Formula  Symmetry  Method  Result
CuCo3  P-6m2  PET-OMat-S (machine-learned potential)  volume 11.1 Å³/atom
SrAgSF  P4/nmm  r²SCAN  formation energy -2.28 eV/atom